RPBE gives S diffusion in bulk hcp Ru (remark: the same calculation in r2SCAN missed its lab check) an energy of the substitutional S above the most stable state of S there of 0.00 eV, an energy of the pair of substitutional S and a vacancy on Ru sites above the most stable state of S there of 1.69 eV and an energy of the S interstitial or interstitialcy above the most stable state of S there of 1.91 eV.